Computed values

At the r2SCAN level, the Mn interstitial in c-BP shows a Bader charge of the Mn atom (defect charge +2) of 0.93 e and a Bader charge of the Mn atom (defect charge -1) of 0.45 e. At the r2SCAN+rVV10 level, interstitial Mn in ZnTe [F-43m] (remark: the guest may have taken a host atom's site) shows a Bader charge of the Mn atom (defect charge +1) of 0.85 e and a Bader charge of the Mn atom (defect charge 0) of 0.87 e. According to r2SCAN, Mn on Ge's site in α-quartz GeO2 [P3121] has a Bader charge of the Mn atom (defect charge +2) of 2.10 e, a Bader charge of the Mn atom (defect charge +1) of 2.06 e, a Bader charge of the Mn atom (defect charge 0) of 1.97 e and a Bader charge of the Mn atom (defect charge -1) of 1.81 e.